Computed values

monoclinic Ni6MnFe5 intermetallic (Cm, monoclinic) | r²SCAN (remark: doubtful: the reference from which the result counts may be unsound) | energy of mixing from NiFe and NiMn in the P2/m structure: 10.55 meV/atom